First-principles data

| Compound | Symmetry | System | Method | Remark | Ionization potential [eV] |
|---|---|---|---|---|---|
| Lu2TlF7 | Cmmm | (100) surface, 6.9 Å film | r²SCAN | - | 8.12 |
| Ba₂MgAsSb | - | (100)-oriented film, approximately 10 Å thick, indexed in the ordered unit cell, with Ca on the outermost Ba sites | GGA-PBEsol | - | 3.79 |
| PbZnSeTe | P3m1, no. 156 | ultrathin sheet, 1-layer | LDA | - | 5.90 |
| InBiSe₂(112̄0) | R3m, no. 160 | 8.4 Å thick layer | HSE | - | 4.96 |
| Y₂Ti₂O₅S₂(101) | I4/mmm, no. 139 | 3.7 Å thick layer | HSE | - | 6.48 |
| NiSeS(001) | P2₁3, no. 198 | 5.7 Å thick layer | r2SCAN+rVV10 | - | 5.20 |
| GdSI | Pmmn, no. 59 | ultrathin sheet, 2-layer-thick film | HSEsol | - | 7.21 |
| CdHgS₂(110) | I4̄2d, no. 122 | 8.3 Å thick layer | r²SCAN | - | 6.03 |
| CsScCdBr₆(112̄0) | P312, no. 149 | 14.0 Å thick layer | GGA-PBEsol | - | 6.82 |
| K₂TlCl₃(001) | Immm, no. 71 | 6.7 Å thick layer | HSE | - | 5.52 |
| SrBiO₃ | - | (112̄0)-oriented film, approximately 12 Å thick, indexed in the ordered unit cell, with Se on the outermost O sites | GGA-PBEsol | - | 6.15 |
| Tl₂ZrBr₆(110) | C2/m, no. 12 | 11.9 Å thick layer | GGA-PBEsol | doubtful: the cells may differ in a second way, such as a distortion that only some of them made, so their differences needn't come from the stated change | 6.60 |
| MgTe(100) | P4₂/mnm, no. 136 | 15.5 Å thick layer | revTPSS | - | 6.17 |
| Mg2Si3O8 | C2/m | (110) surface, 14.2 Å film | HISS | - | 9.23 |
| Si₂GeSn(010) | Fmm2, no. 42 | 14.5 Å slab, dangling bonds saturated with H | LDA | - | 4.38 |
| Ca4BiTe2Br | I4/mmm | (100) surface, 9.4 Å film | GGA-PBEsol | - | 3.93 |